Calculated properties

compound, space group, system, functional, remark, result
rutile SnO2, P42/mnm, "In on Sn's site, charge -1, atom: O with 2 Sn at 2.01 to 2.03 Å and 1 In at 2.15 Å, 2.1 Å from the defect", r2SCAN, -, O Bader charge q (ground state) -1.29 e; shift in the QTAIM atomic charge of O from its value in the defect-free crystal 0.00 e
O-vacancy defect near the interface of an amorphous Al2O3 film on amorphous InGaZnO4, -, "1.2 Å into the amorphous Al2O3 from interface 1, total charge +2, reaction: H in the O vacancy + H on a nearby anion → the vacancy + H2", r2SCAN, "one path at one site in one model; may include a change elsewhere in the stack; only H's modes are counted, with one too many at the saddle; not checked against measurements", "vibrational zero-point term in the forward activation barrier for ¹H -0.112 eV; zero-point vibrational energy (ZPVE) correction to the forward barrier height, deuterium case -0.079 eV; ZPVE correction to the reverse reaction barrier with H 0.011 eV; zero-point vibrational energy correction to the reverse activation barrier, deuterium isotope 0.008 eV; change in reaction energy due to zero-point energy, for hydrogen -0.123 eV; ZPE correction to the reaction energy (D) -0.087 eV"
reaction Ru(EtCp)(dmpd)* → Ru(cyclo[C(CHCH3)CHCHCHCH])(dmpd)* + H* on Ru(0001) precovered with 5.0 H per nm², -, "1.59 nm² cell, dmpd: 2,4-dimethylpentadienyl", rev-vdW-DF2, this method missed its lab check on clean surfaces' barriers; the search may have missed a lower arrangement of the layer, "forward activation barrier from the adsorbed reactant 0.31 eV; transition-state destabilization relative to the clean surface, both energies referenced to the gas (positive = less stable) 0.06 eV"
GaSe-like GaTe monolayer supported by a monolayer of polar α-phase In2Se3, -, "1×1 on 1×1 cells, the polar layer strained to fit, the polar layer's dipole away from GaSe-type GaTe, which lies on its sixfold side", optB86b-vdW, not checked against measurements, valence band edge of GaSe-type GaTe relative to the vacuum below the polar layer -4.580 eV; conduction band edge of GaSe-type GaTe relative to the vacuum below the polar layer -3.095 eV
bare m-HfO2(-111) surface, -, "ordered monolayer of the thiol C6H5F9S (R-SH → RS* + H*, R = 1H,1H,2H,2H-perfluorohexyl, H* on a surface anion), 2.29 molecules per nm², 1 per cell", optB88-vdW on rev-vdW-DF2 geometries, not checked against measurements, "per-molecule reaction energy ΔEr (from the uncoated surface and gaseous reactant, ΔEr < 0 favorable) -2.30 eV"
ionizing collision of an electron with a free TiH molecule yielding Ti + H⁺ + 2e, -, -, CCSD(T)//ωB97X-D3(BJ), not checked against measurements; a ground state's spin is unsure, minimum energy thermochemically required for the reaction at 0 K 15.71 eV
m-ZrO2(-111) hydroxylated with 4.5 bridging OH nm⁻², -, "reaction O-H* + Ru(EtCp)2 → O-Ru(EtCp)* + EtCpH (Ru(EtCp)2 = bis(ethylcyclopentadienyl)ruthenium) at a full inhibitor layer of butanal (bound by butanal + H* → C4H9O*; 3.0 per nm²), 1.33 nm² cell, gas at 10 Pa", transition-state theory on HSE06-D3(BJ)//r²SCAN+rVV10, "not checked against measurements; from a constrained structure, not a true saddle; the final products' energy is unknown; with estimated vibrations", "log10 of the site-normalized net reaction rate in s⁻¹ at 150 °C, with competing channels neglected -42.4; log10 of the site-normalized net reaction rate in s⁻¹ at 250 °C, with competing channels neglected -34.7; log10 of the site-normalized net reaction rate in s⁻¹ at 350 °C, with competing channels neglected -29.4"
reactant complex of the gas-phase oxidative addition Ru(cod)(CO)2 + NH3 → RuH(NH2)(cod)(CO)2, -, "singlet; cod: 1,5-cyclooctadiene", ωB97X-D3(BJ), -, r(N–H) of the scissile bond 1.02 Å; N-H Mayer bond order (bond broken by the reaction) 0.97; Ru-N bond distance (bond that forms during the reaction) 2.17 Å; MBO(Ru–N) for the bond formed during the reaction 0.43; Ru-H bond distance (bond that forms during the reaction) 2.68 Å; MBO(Ru–H) for the bond formed during the reaction 0.00
gaseous Hf(NEt2), -, name: (diethylamido)hafnium, ωB97M-V//ωB97X-D3(BJ), -, multiplicity of the electronic ground state 2
a-SiO2 (4.1 OH/nm²), -, "full inhibitor layer of hexafluoroacetylacetone (enol) (bound by Hhfac + OH* → C5HO2F6* + H2O), 1.45 nm² cell, 2.8 molecules per nm²", r²SCAN+rVV10, one patch of a glass that a learned potential made; the full layer is unfavourable at 200 °C and 100 Pa; the slab has a lower form; this layer may not form, maximum gap diameter in the layer after loss of its most weakly bound molecule 3.8 Å; van der Waals footprint of the molecules as a fraction of the surface area 0.89; diameter of the largest gap in the layer 2.5 Å; mean height of the topmost atoms of the molecules above the surface 4.3 Å
cubic Pt, Fm-3m, "foreign Ag atom on the (111) crystal face, unreconstructed, with the B step (close-packed, with a triangular microfacet), on the vicinal (332) surface with terraces 12.8 Å wide, one Ag per 8.3 Å of step, with Ag attached to the step as an adatom", PBEsol, converged only to about 0.04 eV, change in work function (Φ − Φ_clean) -0.23 eV
Σ13 (001) twist grain boundary in fcc Al, -, -, r2SCAN, not checked against measurements, separation energy 1.67 J m-2
InGaZnO4:Si (R3m) at a doping concentration of 7.7×10²⁰ cm⁻³ (6.25% of In replaced), -, "crystal with Ga and Zn in separate layers, periodic array of neutral dopants, at the undoped r2SCAN lattice, no spin-orbit coupling", LAK on r²SCAN geometries, the same calculation in HSE06 missed its lab check, Fermi level position with respect to the valence band edge (EF − Ev) 2.866 eV; doping-induced increase in optical bandgap 0.896 eV; electron Drude effective mass 0.399 m0; Drude plasma frequency 1.63 eV
ferroelectric o-phase (Pca21) Hf0.5Zr0.5O2 (001) layer between two grounded Mo (110) contacts, -, "8 cation planes thick, ordered alloy, bcc Mo strained to fit the film, abrupt single-domain model, polarization counted from cubic fluorite, polarized from bottom to top, with one O vacancy between cation planes 3 and 4 from the bottom, on a site that is threefold in the bulk, one per 79 Å², neutral cell", r²SCAN+rVV10, not checked against measurements; the defect is spread over several sites, defect-induced change in total Bader electron population of the bottom electrode's host atoms 0.37; defect-induced change in total Bader electron population of the top electrode's host atoms 0.17
H/Si(100)-(2×1) at 1 ML coverage (one H on each dimerized Si), -, "band of the antisymmetric C-H stretch of CH3 bonded to Si (6 modes per cell) at the reacting site after the step Si-H* + SiMe3(NMe2) → Si-SiMe3* + HNMe2, 1.2 nm² cell", rev-vdW-DF2, not checked against measurements; the product may have lower forms, "integrated IR absorption intensity per cell, polarised along the surface normal 14 km/mol"
amorphous In-Ga-Zn oxide (In:Ga:Zn = 3:1:1), -, O atom (of those within 4 Å) whose 1s level changes most at an O vacancy holding two H (charge 0), r²SCAN ΔSCF, not checked against measurements; a learned potential made the glass, "O 1s BE shift vs. the defect-free film's O mean (average of 4 sites) 0.11 eV; lowest of 4 site-resolved oxygen 1s binding-energy shifts, with the oxygen mean in the defect-free film taken as zero -0.50 eV; highest O 1s core-level shift among 4 sites, relative to the mean O 1s binding energy of the defect-free film 0.85 eV; O 1s XPS BE shift variability between sites (1 SD, n = 4) 0.56 eV"
oxidative addition reaction IrCl(CO)3 + H2O → IrH(OH)Cl(CO)3 in the gas phase, -, -, transition-state theory with Eckart tunneling on CCSD(T)//ωB97X-D3(BJ), "the same calculation in ωB97M-V missed its lab check on rates; may be far slower at low pressure; its basis overbinds saddles with such heavy atoms, so the barrier is probably too low", log10(k∞/cm³ molecule⁻¹ s⁻¹) at 100 °C -38.9; log10(k∞/cm³ molecule⁻¹ s⁻¹) at 200 °C -33.6; log10(k∞/cm³ molecule⁻¹ s⁻¹) at 300 °C -30.1; log10(k∞/cm³ molecule⁻¹ s⁻¹) at 400 °C -27.5
monoclinic InGaZnO4, P2/m, "Ga-site vacancy, with its cations ordered, net spin 1 μB at charge 0 and 0 μB at charge -1", HSE06, one charge is never the lowest (negative U); the same atoms are lower as another defect, total mass-weighted distortion ΔQ (0/-1) 4.27 amu^½ Å; ΔR_max between charge states 0 and -1 0.34 Å
substitutional C at the Co site 3.0 Å below the Co/Si-terminated CoSi(100) surface, -, C relaxes off the site, RPBE on rescaled rev-vdW-DF2 geometries, "the same calculation in rev-vdW-DF2 missed its lab check on pure metals; metastable, as the impurity lies lower away from the site; reference state: run without spin, though it may be magnetic", segregation energy relative to the equivalent site 4.3 Å below the surface (negative if this site is favored) -0.93 eV
O3 adsorbed on 4H-SiC(0001) with monolayer H termination of the top Si atoms, -, "coverage 1.02 per nm², intact", r²SCAN+rVV10, "not checked against measurements; at best metastable, as a reacted form is lower in r2SCAN+rVV10", "adsorption energy, defined as E(adsorbate/surface) − E(surface) − E(free adsorbate) -0.18 eV"
aqueous oxidation of the Si-H bond of Si(OSiH3)3-H (a cluster model of silicon's native oxide) by H2O2 with HF, -, "3 further explicit waters, etchant at 1 mol/L, its parts already together, multistep oxidation", ωB97M-V/C-PCM//B3LYP-D4, this method missed its lab check, "overall free-energy barrier ΔG‡ (25 °C, largest climb from the reactants or any earlier minimum) 134.5 kJ mol⁻¹; base-10 logarithm of the per-bond Eyring rate in s⁻¹ at 25 °C and a pre-associated etchant concentration of 1 mol L⁻¹ -10.8"
gas-phase dissociative ionization e⁻ + GaMe2(GeH3) → GaMe(GeH3) + CH3⁺ + 2 e⁻, -, -, B2GP-PLYP-D3(BJ)//ωB97X-D3(BJ), not checked against measurements, minimum energy thermochemically required for the reaction at 0 K 12.86 eV
triclinic ordered Hf0.5Zr0.5O2, P-1, "Bi incorporated on the Zr sublattice, an ordered alloy", HSE06, "spin-orbit coupling matters here, and is left out; the host's gap may be too narrow; this method missed its lab check", E(+1/-1) - E_VBM 2.02 eV; E_CBM - E(+1/-1) 3.43 eV
uncovered Cu(111) substrate, -, "one impact of a neutral 50 eV Ar atom, incident along the normal, aimed at a point 0.1 Å from the highest Cu atom, on a line that passes 0.10 Å from Cu at the top and 1.36 Å from Cu 2.1 Å below the top, slab at 0 K, at the moment of the greatest force on the projectile", PBEsol on r²SCAN geometries, "not checked against measurements; one trajectory, not a mean", E_pot relative to the resting slab plus the isolated projectile 30.93 eV